| formula | space group | method | result |
|---|---|---|---|
| NaCe2N3 | Immm | r2SCAN shifted to the HSE06 gap | long-wavelength refractive index 2.82; ε_∞ 7.93; refractive index n (λ = 589 nm) 3.19; double refraction at long wavelengths 0.275; Δn at 589 nm 0.359; energy at which direct absorption first reaches 1 per micrometre 2.54 eV |
| Ge1 Na1 O5 W1 | C2/c, No. 15 | r2SCAN+U | average Bader volume of Na 8.8 Å³; average Bader volume of Ge 7.9 Å³; average Bader volume of W 9.5 Å³; average Bader volume of O 15.1 Å³ |
| Ag1 Bi1 Na2 | Cmcm, No. 63 | r2SCAN+rVV10 | electron DOS mass m_de 0.34 m_e; effective density of states in the conduction band at 300 K 4.9e+18 cm^-3; spacing of the two lowest CBs 0.12 eV; hole effective mass m_h* 0.49 m_e; density of states effective mass of holes 0.55 m_e; valence band effective density of states N_v at 300 K 1e+19 cm^-3 |
| Li7 Np1 Se6 | R3, No. 146 | HSE06 | calculated band-gap energy 1.4 eV |
| Be1 Cl6 K2 Mn1 | R32, No. 155 | r2SCAN+U+rVV10 | valence band effective density of states N_v at 300 K 2.9e+20 cm^-3; energy separation to the next valence band of the same spin 0.00 eV; energy separation between the spin-up and spin-down valence-band maxima 0.88 eV |
| Hf1 N5 Ti5 | C2/m, No. 12 | r2SCAN | optical absorption per unit volume of a small spherical particle in water between 400 and 700 nm 25 μm²/μm³; optical absorption per unit volume of a small spherical particle in water between 700 and 1350 nm 4.2 μm²/μm³ |
| NiPt3Te8 | C2/m | r2SCAN+rVV10 | intraband plasma frequency 3.62 eV; Fermi-surface rms average of v_F 5.85 ×10⁵ m/s; ρ·λ 24.6 ×10⁻¹⁶ Ω m²; lowest plasma frequency ω_p 3.35 eV; ω_p,max 3.77 eV; electrical resistivity times electron mean free path (ρ·λ) for transport along the best axis 22.8 ×10⁻¹⁶ Ω m² |
| AcAg2O4 | C2/c | HSE06 | calculated E_g (direct) 1.68 eV; bandgap calculated with spin–orbit coupling (SOC) 1.49 eV |
| Mg1 Nb1 Zr2 | C2/m, No. 12 | r2SCAN | occupation n_4d per Zr atom 3.2; occupied Zr 4d band center relative to the Fermi level -1.47 eV; occupation n_4d per Nb atom 4.3; occupied Nb 4d band center relative to the Fermi level -1.71 eV |
| Ru1 Sc1 Y2 | Pnma, No. 62 | r2SCAN | stiffness coefficient c11 107 GPa; stiffness coefficient c12 45.6 GPa; stiffness coefficient c13 53.7 GPa; stiffness coefficient c22 109 GPa; stiffness coefficient c23 40.0 GPa; stiffness coefficient c33 102 GPa |
| Ir5 Mg2 P2 Zn1 | P4/mbm, No. 127 | r2SCAN | V_zz at the Mg nucleus 0.79 ×10²¹ V/m²; quadrupole asymmetry parameter for magnesium 0.33; magnitude of the Mg quadrupole coupling constant 3.79 MHz; highest ν_NQR(Mg) 1.11 MHz; V_zz at the Zn nucleus 0.52 ×10²¹ V/m²; quadrupole asymmetry parameter for zinc 0.00 |
| Ca2Au6Si | Fm-3m | r2SCAN | reflectance at 450 nm 73 %; reflectance at 550 nm 65 %; reflectance at 633 nm 66 %; reflectance at 650 nm 66 % |
| Bi3 Mn1 Pd12 | P4/mmm, No. 123 | r2SCAN | atomic volume 17 Å^3/atom |
| Ba5 Ca1 Te6 | C2/m, No. 12 | r2SCAN+rVV10 | occupation n_5p per Ba atom 6.0; centroid of the occupied Ba 5p PDOS (E_VBM = 0) -12.57 eV; occupation n_5s per Te atom 1.9; centroid of the occupied Te 5s PDOS (E_VBM = 0) -9.39 eV; occupation n_5p per Te atom 5.4; centroid of the occupied Te 5p PDOS (E_VBM = 0) -1.06 eV |
| Cs1 I4 Rb3 | Pm3̄m, No. 221 | r2SCAN+rVV10 shifted to the HSE06 gap | energy at which direct absorption first reaches 10 per micrometre 5.62 eV; direct absorption coefficient at 589 nm 0.00 per μm; limiting efficiency of a 0.5-micrometre-thick solar cell based on the direct absorption spectrum 0.0 % |
| B5 Ca2 Fe3 | C2, No. 5 | r2SCAN | shear modulus 68.9 GPa; Young's modulus 174 GPa; transverse contraction ratio 0.26; D_calc 4.15 g/cm³; bulk modulus 117 GPa; universal elastic anisotropy (A_U) 2.0 |
| Co6 Sc12 Zn1 | Im3̄, No. 204 | r2SCAN | magnitude of the Co quadrupole coupling constant 47.1 MHz; highest ν_NQR(Co) 9.56 MHz; V_zz at the Zn nucleus 0.00 ×10²¹ V/m² |
| H8 O8 Sn1 Sr2 | P2₁/c, No. 14 | r2SCAN + SOC | spin-orbit-induced spin splitting in the valence band 0.00 meV; valence-band linear Rashba/Dresselhaus spin-splitting coefficient 0.00 eV Å; energy separation of the spin-split conduction bands 0.00 meV; conduction-band spin-splitting coefficient α 0.00 eV Å |
| Pt5CuZn6 | P2/m | r2SCAN | maximum ρλ over the transport axes 16.5 ×10⁻¹⁶ Ω m² |
| Ba6 Bi1 Br3 Sb2 | C2/m, No. 12 | r2SCAN+rVV10 | formation energy -1.8 eV atom⁻¹ |
| La3 Ni4 O2 P4 | I4/mmm, No. 139 | r2SCAN | shear modulus 51.4 GPa; Young's modulus 133 GPa; transverse contraction ratio 0.29; D_calc 6.31 g/cm³; bulk modulus 100 GPa; universal elastic anisotropy (A_U) 0.96 |
| Pt1 Zr3 | Pm3̄n, No. 223 | r2SCAN | V_zz at the Zr nucleus 15.1 ×10²¹ V/m²; quadrupole asymmetry parameter for zirconium 0.00; magnitude of the Zr quadrupole coupling constant 64.2 MHz; highest ν_NQR(Zr) 19.3 MHz; V_zz at the Pt nucleus 0.00 ×10²¹ V/m² |
| In1 Pt7 Si2 | I4/mmm, No. 139 | r2SCAN | bulk modulus K 223 GPa |
| Sc2CSe | P63/mmc | r2SCAN | wavelength of the dip in R(λ) 400 nm; minimum reflectance of the dip 28 % |
| monoclinic manganese metavanadate | - | r2SCAN+U | stiffness coefficient c46 0.9 GPa |
| Ti2Cu3 | I4/mmm | r2SCAN | bulk modulus K 147 GPa |
| Ir1 La2 Te1 | R3̄m, No. 166 | r2SCAN+rVV10 | ⟨q_Bader⟩(La) 1.52 e; ⟨q_Bader⟩(Ir) -1.79 e; ⟨q_Bader⟩(Te) -1.24 e |
| I2 S2 Zr1 | P1̄, No. 2 | r2SCAN+rVV10 | average electron effective mass 3.00 m_e |
| F6 O6 Sb4 Zn3 | I4̄3m, No. 217 | r2SCAN shifted to the HSE06 gap | long-wavelength refractive index 1.86; ε_∞ 3.45; refractive index n (λ = 589 nm) 1.90; V_d 31; energy at which direct absorption first reaches 1 per micrometre 4.84 eV; calculated E_onset − E_g 0.28 eV |
| Sr6Bi3O | Cmc21 | r2SCAN+rVV10 | shear modulus 11.0 GPa; Young's modulus 29.0 GPa; transverse contraction ratio 0.32; D_calc 4.96 g/cm³; bulk modulus 27.3 GPa; universal elastic anisotropy (A_U) 0.24 |
| Cl1 I2 Na7 O2 | I4/mmm, No. 139 | r2SCAN | occupation n_2p per O atom 5.4; centroid of the occupied O 2p PDOS (E_VBM = 0) -0.23 eV; occupation n_5p per I atom 5.7; centroid of the occupied I 5p PDOS (E_VBM = 0) -2.40 eV; occupation n_3p per Cl atom 5.7; centroid of the occupied Cl 3p PDOS (E_VBM = 0) -3.46 eV |
| HfFeB2 | Pnma | r2SCAN | maximum ρλ over the transport axes 24.5 ×10⁻¹⁶ Ω m²; spin polarisation of the current -9 % |